DFT results

1. α-In2Se3-type monolayer of Ga2Se3 at the transition state of uniform polarization reversal, the polar form is taken with its fourfold metal below and sixfold above, doped by two symmetric gates, carriers at 300 K, atoms held fixed: DFT (LDA) (remark: not checked against measurements) electronic free energy relative to its polar form with 10×10¹³ holes per cm² 26.70 meV per 5-atom cell, electronic free energy relative to its polar form with 3×10¹³ holes per cm² 69.90 meV per 5-atom cell, electronic free energy relative to its polar form with 1×10¹³ holes per cm² 85.50 meV per 5-atom cell, electronic free energy relative to its polar form with no carriers 93.81 meV per 5-atom cell, electronic free energy relative to its polar form with 1×10¹³ electrons per cm² 97.38 meV per 5-atom cell, electronic free energy relative to its polar form with 3×10¹³ electrons per cm² 104.36 meV per 5-atom cell